unsupported ultrathin film of rutile-phase TiO2 (P42/mnm) consisting of 5 cation planes parallel to (001), bare surfaces; r2SCAN+rVV10 (remark: not checked against measurements; these methods wrongly put other TiO2 phases below rutile); energy relative to the bulk rutile (P42/mnm) phase 1082.3 meV per cation